{"formula": "GaN (0001) slab carrying 0.75 F per top Ga", "case": "reaction Ga(OCH3)* + F* + CH3OH(g) → Ga(OCH3)2* + HF(g) at a top Ga atom (originally bonded to 3 N and 3 F), cell area 1.40 nm²", "xc": "RPBE//r2SCAN+rVV10", "remark": "not checked against measurements; the polar slab has an unscreened field", "reaction energy of the ligand's uptake [eV]": 0.13}
{"formula": "aqueous conversion of [Zn(C2H6O7P2)(H2O)4] (octahedral, singlet, ligand bound by 2 phosphoryl O, protonated at alcohol O and phosphoryl O ×2) to [Zn(C2H6O7P2)(H2O)4] (trigonal bipyramidal, singlet, ligand bound by 1 phosphoryl O, protonated at alcohol O and phosphoryl O ×2)", "case": "ligand, in any protonation state: 1-hydroxyethane-1,1-diphosphonate", "xc": "PBE0-D3(BJ)/SMD//B3LYP-D4 with no outer waters", "remark": "not checked against measurements", "change in standard Gibbs free energy at 25 °C [kJ mol⁻¹]": 12.8}
{"formula": "TiSi2 (titanium disilicide)", "sg": "Cmcm", "case": "migration of the helium interstitial", "xc": "r2SCAN+rVV10 on rescaled r2SCAN geometries", "remark": "not checked against measurements; reaching this path from the most stable site may cost more", "3D migration energy barrier Em without zero-point correction [eV]": 1.70, "migration energy Em for three-dimensional diffusion including r2SCAN ZPE [eV]": 1.65}
{"formula": "PtAl2 (platinum dialuminide)", "sg": "Fm-3m", "case": "vacancy-mediated palladium diffusion, replacing aluminum, with an aluminum-site vacancy as its partner", "xc": "PBEsol on r2SCAN geometries", "remark": "not checked against measurements; activation energies built on it missed their lab check", "migration energy for three-dimensional diffusion [eV]": 1.50, "highest saddle-point energy for solute jumps, relative to the most stable solute–vacancy pair [eV]": 1.50}
{"formula": "amorphous In-Zn-O with In:Zn = 5:1", "case": "O atom (bonded to 3 In at 2.04 to 2.15 Å), quenched sample no. 4, free of defects", "xc": "DFT (r2SCAN)", "remark": "such values missed their lab check; a learned potential made the glass", "¹⁷O quadrupolar coupling constant C_Q [MHz]": 5.32, "η (EFG)": 0.43}
{"formula": "α-cristobalite SiO2(101) with 2.4 OSiMe3 and 2.4 OH per nm²", "case": "surface C atom (bonded to 3 H, and to C of the adsorbate; 0.2 Å above the adsorbate-free surface's top heavy atom) beside reacted HCHO (turned into C2H5O (with CH3 from the slab, on Si)), coverage 0.61 per nm²", "xc": "r2SCAN ΔSCF on r2SCAN+rVV10 geometries", "remark": "its lab check passed, but had no case like this; one of several forms of this termination; other products may be lower", "C 1s binding energy (referenced to the vacuum level of the adsorbate-free surface, calibrated to one measured line) [eV]": 290.03}
{"formula": "amorphous 3:2:1 indium-gallium-zinc oxide", "case": "In atom (bonded to 6 O; 3.54 Å from the defect) at an O vacancy holding one H (charge +1; as H on metal; the missing O was bonded to 2 In and 2 Ga; nearest metals Ga at 1.8 Å, Ga at 2.1 Å, In at 2.5 Å, In at 2.6 Å and In at 3.6 Å)", "xc": "DFT (r2SCAN)", "remark": "such values missed their lab check, which had only other elements; a learned potential made the glass", "C_Q(¹¹⁵In) [MHz]": 160, "η (EFG)": 0.44}
{"formula": "amorphous Ga2O3", "case": "Ga atom (bonded to 5 O; 2.65 Å from the defect) at interstitial H (charge +1; as a hydroxyl; nearest metals Ga at 2.4 Å, Ga at 2.7 Å, Ga at 3.1 Å, Ga at 3.3 Å and Ga at 3.3 Å)", "xc": "LAK on r2SCAN geometries", "remark": "such values missed their lab check; a learned potential made the glass", "⁷¹Ga quadrupole coupling C_Q (eQV_zz/h) [MHz]": -20.4}
{"formula": "BN", "sg": "P63/mmc", "case": "layered hexagonal structure, in tension along [10-10], other stresses relaxed", "xc": "r2SCAN+rVV10", "shortest B–N bond length at peak stress among bonds present in the unstrained crystal [Å]": 1.46, "maximum B–N bond length at peak stress (bonds as defined in the unstrained crystal) [Å]": 1.76}
{"formula": "Al(acac)(CH3)2 adsorbed on Al/Cu-terminated η2-CuAl(001) (axes b < c < a)", "case": "acac: acetylacetonate", "xc": "detailed balance with unit sticking on r2SCAN+rVV10//rev-vdW-DF2", "remark": "the same calculation in rev-vdW-DF2 missed its lab check on binding energies", "common logarithm of the desorption rate coefficient k_des in s⁻¹ at 200 °C": -4.7, "common logarithm of the desorption rate coefficient k_des in s⁻¹ at 300 °C": -0.3, "common logarithm of the desorption rate coefficient k_des in s⁻¹ at 400 °C": 2.7}
{"formula": "HfO2 on Al2O3 (both amorphous)", "case": "O atom (bonded to 1 H at 0.97 Å, 1 Al at 1.80 Å and 1 Hf at 2.15 Å; bonded to the added H; 0.5 Å into the amorphous HfO2 from the interface) at an O vacancy with added H (charge +3; 1.2 Å into the amorphous HfO2 from the interface) in a stack", "xc": "r2SCAN ΔSCF on HSE06 geometries", "remark": "atoms' shifts narrowly missed their lab check; one small model of the interface; includes a wider rearrangement of the stack; atoms move off their sites; the passivant doesn't stay bonded at the defect", "core-level shift (CLS) of O 1s from its mean binding energy inside the pristine (defect-free) amorphous HfO2 [eV]": 2.24}
{"formula": "tin on the gallium site near the interface of a-HfO2 on a-InGaZnO4", "case": "1.1 Å into the amorphous InGaZnO4 from interface 1, at a site bonded to 5 O, Fermi level at the VBM of amorphous InGaZnO4, against grey Sn and α-Ga", "xc": "HISS", "remark": "one site in one model; a lower state of another sort isn't counted; a hybrid's energy for a metal is a doubtful reference; not checked against measurements", "ΔEf, charge state +1 [eV]": -2.12}
{"formula": "Al7GaN8", "sg": "Cm", "case": "C_Al, alloy with ordered site occupancy, 4b crystallographic site with 4 adjacent nitrogen atoms, 1.89 Å away on average", "xc": "r2SCAN with HSE06 band edges", "remark": "a charge may not be stable; the host's gap may be too narrow; this method missed its lab check", "E(2-/-) - E_VBM [eV]": 5.03, "E_CBM - E(2-/-) [eV]": 0.20}
{"formula": "an extra Au atom in hydrogenated amorphous silicon carbonitride (SiCN:H) with 39% H", "case": "charge -1, Fermi level at mid-gap, mean over cells' lowest sites", "xc": "DFT (r2SCAN)", "remark": "not checked against measurements; the glass is a bond-switching model", "solution energy referenced to bulk Au [eV]": 1.09, "incorporation energy relative to an isolated Au atom [eV]": -2.34}
{"formula": "SiO2 on the {0001} faces of 4H-SiC", "case": "C atom (bonded to 3 Si at 1.78 Å; 2.0 Å from the defect's centre; 3.2 Å into the 4H-SiC from the interface at the C face (000-1) of 4H-SiC) at a Si vacancy (charge -3; spin moment 1 μB; 3.8 Å into the 4H-SiC from the interface at the C face (000-1) of 4H-SiC) in a stack", "xc": "PBEsol ΔSCF on HSE06 geometries", "remark": "atoms' shifts narrowly missed their lab check; one small model of the interface", "initial-state contribution to the C 1s core-level shift relative to the mean line position inside defect-free 4H-SiC [eV]": -2.54, "C 1s final-state shift with respect to the mean line in the interior of pristine 4H-SiC [eV]": -0.30}
{"formula": "N at the Σ5 (001) twist grain boundary in fcc Rh", "case": "interstitial, 2.77 solute atoms per nm²", "xc": "PBEsol + Landauer transport", "remark": "the same calculation in r2SCAN missed its lab check on pure metals' clean boundaries; may not be converged", "segregation-induced change in GB specific resistance [fΩ m²]": 0, "AR [fΩ m²]": 0.421}
{"formula": "bare (111) surface of bixbyite In2O3", "case": "band of the symmetric Mo-O stretch of O bonded to In and Mo (one mode per cell) at the reacting site after the step MoO2Cl2 → MoO2Cl* + Cl*, simulation cell of 1.8 nm²", "xc": "rev-vdW-DF2", "remark": "other bonds also changed, which the equation doesn't show; the product may have lower forms", "mean bond distance of the stretching bonds [Å]": 1.748}
{"formula": "perovskite-type CaTiO3 co-doped on the Ti sublattice with 1 Ga and 1 Ta per 8 formula units", "case": "stress-free P1 cell, most stable ordering found, pseudocubic frame with a ≤ b ≤ c", "xc": "PBEsol on r2SCAN+rVV10 geometries", "remark": "not checked against measurements", "average tantalum Born charge along a [e]": 7.73, "mean Ta BEC along b [e]": 6.37, "mean Z*cc(Ta) [e]": 7.67, "average gallium Born charge along a [e]": 4.23, "mean Ga BEC along b [e]": 4.02, "mean Z*cc(Ga) [e]": 4.26}
{"formula": "AlN(10-10) with 1 ML NH2 atop surface Al and 1 ML H atop surface N (one per site)", "case": "band of the Al-N stretch of NH2 bonded to Al (4 modes per cell) at the reacting site after the step N-H* + N-Hf(NH2)3* → (N)2Hf(NH2)2* + NH3 (earlier: HfCl4 binds at N-H and loses Cl as HCl, then NH3 replaces the grafted group's Cl with NH2, releasing HCl (three times)), simulation cell of 0.9 nm²", "xc": "r2SCAN+rVV10", "remark": "the product may have lower forms", "harmonic wavenumber of the lowest mode in the band [cm-1]": 715, "ν̃_harm of the band's highest-wavenumber component [cm-1]": 769, "harmonic wavenumber for polarization perpendicular to the surface [cm-1]": 768, "infrared absorption wavenumber (harmonic approx., in-plane field) [cm-1]": 744}
{"formula": "β-Si3N4(0001) with 6.0 F and 6.0 NH per nm²", "case": "reaction Si* + F* + CH3COOH(g) → Si(CH3COO)* + HF(g) at a top Si atom (originally bonded to 3 N and 1 F), 1.50 nm² cell", "xc": "HSE06-D3(BJ)//r2SCAN+rVV10", "remark": "not checked against measurements", "reaction energy of the ligand's uptake [eV]": 0.45}
{"formula": "monoclinic zirconium oxide", "sg": "P2_1/c", "case": "As_Zr, M_tot = 0 μ_B at q = +1, M_tot = 1 μ_B at q = 0", "xc": "DFT (r2SCAN)", "remark": "one charge is never the lowest (negative U); the host also self-traps holes; such energies were too low in their lab check", "photon energy of vertical emission on hole capture at charge 0, if radiative [eV]": 0.25, "vertical absorption energy for exciting a valence band electron to the defect at charge +1 [eV]": 3.88}
{"formula": "CdS (cadmium(II) sulfide)", "sg": "P6_3mc", "case": "hexagonal wurtzite, shear plane (10-10), shear direction [-12-10], cell otherwise free to deform", "xc": "DFT (r2SCAN)", "true shear stress at a shear strain of 1.4% [GPa]": 0.23, "true shear stress at a shear strain of 3.5% [GPa]": 0.57, "true shear stress at a shear strain of 7% [GPa]": 1.11, "true shear stress at a shear strain of 10.5% [GPa]": 1.59, "true shear stress at a shear strain of 14% [GPa]": 1.99, "true shear stress at a shear strain of 17.5% [GPa]": 2.30}
{"formula": "CuAl2 (copper dialuminide)", "sg": "I4/mcm", "case": "Cl randomly substituted for Al, mean over directions with stationary atoms, defect-to-lattice-site ratio 6.2:100, or 9% of the aluminum positions", "xc": "r2SCAN + Kubo-Greenwood on PBEsol geometries", "remark": "the lattice partly rebuilt itself on relaxing", "ρ0 [μΩ cm]": 67.1, "residual resistivity per unit defect concentration [μΩ cm per % of sites]": 11}
{"formula": "SiH3CH3 on Si-terminated CoSi2(111) pre-covered with 3.4 EtCp nm⁻²", "case": "A = 1.49 nm²", "xc": "rev-vdW-DF2", "remark": "the layer has a lower arrangement that the search missed", "d_C–H of the adsorbed species [Å]": 1.10, "d_C–Si of the adsorbed species [Å]": 1.88, "longest silicon-hydrogen bond length in the adsorbate [Å]": 1.50}
{"formula": "HfZrO4 (hafnium zirconate)", "sg": "Pc", "case": "H_i–Ti_Hf pair, polar orthorhombic phase, Hf and Zr in alternate (001) planes, charge -3, spin 1, about C1 symmetry, nucleus: Hf with 7 O at 2.06 to 2.23 Å, 3.47 Å from the atom with the most spin", "xc": "PBEsol on HSE06 geometries", "spin density integrated over the atom's Voronoi cell [electrons]": 0.013}
{"formula": "As-terminated GaAs(001) capped with Al2O3", "case": "As atom (bonded to 1 As at 2.51 Å and 2 Ga at 2.52 to 2.56 Å; 0.0 Å from the defect's centre; 0.8 Å into the GaAs from the interface) at an As dangling bond (backed by two Ga) (charge +1; 0.8 Å into the GaAs from the interface) in a stack", "xc": "HSE06 ΔSCF", "remark": "atoms' shifts narrowly missed their lab check; one small model of the interface", "ΔEB(As 3d) relative to the same atom in the defect-free system [eV]": 0.32}
{"formula": "arsenic substituted on an Si site at the coincidence interface of tetragonal MoSi2(110) with TiN(001)", "case": "A = 1.06 nm² per solute, coincidence lattice of 6:12 surface meshes, azimuthal rotation 1.7°, TiN strained by 2.7% and -3.8%", "xc": "DFT (PBEsol)", "remark": "the same calculation in r2SCAN missed its lab check; an idealized interface, with no sites tried inside the TiN", "Rice-Wang ΔW_sep per solute, solute retained on the cleaved TiN surface (< 0 embrittling) [eV]": 1.58}
{"formula": "elementary step cyclo[CH(CH3)CH2N(CH3)2SiO]* → SiN(CH2CH(CH3)(O))(CH3)2* on the Ni(111) surface", "xc": "RPBE//rev-vdW-DF2", "activation energy (Ea) relative to the adsorbed reactant state [eV]": 1.71}
{"formula": "hydroxylated monoclinic HfO2(-111), with 2.3 terminal OH and 2.3 bridging OH per nm²", "case": "band of the Hf-O stretch of OH bonded to Hf and In (mixed with the symmetric In-C stretch of CH3 bonded to In; In-O stretch of OH bonded to Hf and In; one mode per cell) at the reacting site after the step O-H* + InMe3 → O-InMe2* + CH4, 1.3 nm² cell", "xc": "r2SCAN+rVV10", "remark": "noisy force constants; the product may have lower forms; less sure, as it couples to atoms that were held", "contribution of the assigned motion to the band [%]": 56}
{"formula": "hexagonal lanthanum(III) oxide", "sg": "P-3m1", "case": "v_O–N_O pair, charge 0, spin 1/2, on the O site with 6 La at a mean 2.73 Å and the O site with 4 La at a mean 2.39 Å, about Cs symmetry, nucleus: La with 6 O at 2.30 to 2.74 Å, 5.66 Å from the atom with the most spin", "xc": "PBEsol on HSE06 geometries", "remark": "the isotropic part lacks core polarization", "isotropic hyperfine constant a_iso of ¹³⁹La [MHz]": 123, "axial component T of the ¹³⁹La A-tensor (A∥ = a_iso + 2T) [MHz]": 18.4}
{"formula": "amorphous In-Zn-O with In:Zn = 1:3", "case": "In atom (bonded to 5 O; to 6 O without the defect; 2.69 Å from the defect) at an O vacancy holding two H (charge 0; as two H on metals; the missing O was bonded to 3 In and 1 Zn; nearest metals In at 1.7 Å, Zn at 2.3 Å, In at 2.4 Å, In at 2.7 Å and In at 3.6 Å)", "xc": "DFT (r2SCAN)", "remark": "such values missed their lab check, which had only other elements; a learned potential made the glass", "C_Q(¹¹⁵In) [MHz]": -236, "η (EFG)": 0.64}
{"formula": "O-site N with added H close to the a-Al2O3/a-InGaZn4O7 interface", "case": "depth in a-InGaZn4O7 = 2.2 Å, relative to interface 1", "xc": "hybrid DFT (HSE06)", "remark": "one site in one model; shallow levels aren't counted; the passivant doesn't stay bonded at the defect; includes a wider rearrangement of the stack; a more oxidized form may be more stable; its depth differs with its charge", "stable charge state at the a-InGaZn4O7 VBM [e]": 6, "q at EF = E_CBM of amorphous InGaZn4O7 [e]": 0.00}